Calculations on IrTiSrO<sub>6</sub> (P312, trigonal) with DFT-r2SCAN yield an average on-site harmonic force constant for strontium of 92 N/m, an average on-site harmonic force constant for titanium of 254 N/m, an average on-site harmonic force constant for iridium of 725 N/m and an average on-site harmonic force constant for oxygen of 211 N/m.
With DFT-r2SCAN, we obtain for CuSnIrS4 (Imma) an average on-site harmonic force constant for copper of 51 N/m, an average on-site harmonic force constant for tin of 197 N/m, an average on-site harmonic force constant for iridium of 328 N/m and an average on-site harmonic force constant for sulfur of 176 N/m.
Calculations on ScAgCaF<sub>6</sub> (P4<sub>2</sub>nm, tetragonal) with DFT-r2SCAN yield an average on-site harmonic force constant for silver of 61 N/m, an average on-site harmonic force constant for calcium of 149 N/m, an average on-site harmonic force constant for scandium of 309 N/m and an average on-site harmonic force constant for fluorine of 95 N/m.
Calculations on Ga<sub>3</sub>Sr<sub>3</sub>Ge<sub>2</sub>SbO<sub>14</sub> (P321, trigonal) with DFT-r2SCAN yield an average on-site harmonic force constant for strontium of 105 N/m, an average on-site harmonic force constant for gallium of 361 N/m, an average on-site harmonic force constant for germanium of 609 N/m, an average on-site harmonic force constant for antimony of 609 N/m and an average on-site harmonic force constant for oxygen of 249 N/m.
With r2SCAN+U, we obtain for Mn<sub>3</sub>LaBa<sub>4</sub>O<sub>12</sub> (R-3m, rhombohedral) an average on-site harmonic force constant for barium of 71 N/m, an average on-site harmonic force constant for lanthanum of 182 N/m, an average on-site harmonic force constant for manganese of 394 N/m and an average on-site harmonic force constant for oxygen of 150 N/m.
With r2SCAN+rVV10, we obtain for LiAsF<sub>6</sub>·3H<sub>2</sub>O (P6<sub>3</sub>mc, hexagonal) an average on-site harmonic force constant for lithium of 65 N/m, an average on-site harmonic force constant for hydrogen of 296 N/m, an average on-site harmonic force constant for arsenic of 839 N/m, an average on-site harmonic force constant for oxygen of 615 N/m and an average on-site harmonic force constant for fluorine of 187 N/m.
Calculations on VNbO<sub>4</sub> (P2<sub>1</sub>/c, monoclinic) with r2SCAN+U yield an average on-site harmonic force constant for niobium of 383 N/m, an average on-site harmonic force constant for vanadium of 296 N/m and an average on-site harmonic force constant for oxygen of 202 N/m.
With DFT-r2SCAN, we obtain for NbBa<sub>2</sub>TlO<sub>6</sub> (I4/m, tetragonal) an average on-site harmonic force constant for thallium of 231 N/m, an average on-site harmonic force constant for barium of 89 N/m, an average on-site harmonic force constant for niobium of 414 N/m and an average on-site harmonic force constant for oxygen of 146 N/m.
Calculations on Na<sub>2</sub>BSO<sub>4</sub>F<sub>3</sub> (P-1, triclinic) with DFT-r2SCAN yield an average on-site harmonic force constant for sodium of 49 N/m, an average on-site harmonic force constant for boron of 573 N/m, an average on-site harmonic force constant for sulfur of 1282 N/m, an average on-site harmonic force constant for oxygen of 391 N/m and an average on-site harmonic force constant for fluorine of 226 N/m.
With DFT-r2SCAN, we obtain for Al<sub>2</sub>MgSiN<sub>4</sub> (I-42m, tetragonal) an average on-site harmonic force constant for magnesium of 209 N/m, an average on-site harmonic force constant for aluminum of 339 N/m, an average on-site harmonic force constant for silicon of 547 N/m and an average on-site harmonic force constant for nitrogen of 355 N/m.
With DFT-r2SCAN, we obtain for FeRuTe4 (P2/m) an average on-site harmonic force constant for iron of 188 N/m, an average on-site harmonic force constant for ruthenium of 241 N/m and an average on-site harmonic force constant for tellurium of 176 N/m.
With DFT-r2SCAN, we obtain for Ca<sub>3</sub>PN (Pnma, orthorhombic) an average on-site harmonic force constant for calcium of 100 N/m, an average on-site harmonic force constant for phosphorus of 73 N/m and an average on-site harmonic force constant for nitrogen of 132 N/m.
Calculations on ZrTeS<sub>2</sub> (P2<sub>1</sub>/m, monoclinic) with r2SCAN+rVV10 yield an average on-site harmonic force constant for zirconium of 192 N/m, an average on-site harmonic force constant for tellurium of 102 N/m and an average on-site harmonic force constant for sulfur of 129 N/m.
Calculations on RhYBa<sub>3</sub>O<sub>6</sub> (R-3c, rhombohedral) with DFT-r2SCAN yield an average on-site harmonic force constant for barium of 109 N/m, an average on-site harmonic force constant for yttrium of 269 N/m, an average on-site harmonic force constant for rhodium of 427 N/m and an average on-site harmonic force constant for oxygen of 139 N/m.
With DFT-r2SCAN, we obtain for palladium triphosphide (PdP<sub>3</sub>) (Im-3, cubic) an average on-site harmonic force constant for palladium of 164 N/m and an average on-site harmonic force constant for phosphorus of 182 N/m.
Calculations on YScV2O8 (I-4m2) with DFT-r2SCAN yield an average on-site harmonic force constant for yttrium of 240 N/m, an average on-site harmonic force constant for scandium of 146 N/m, an average on-site harmonic force constant for vanadium of 814 N/m and an average on-site harmonic force constant for oxygen of 247 N/m.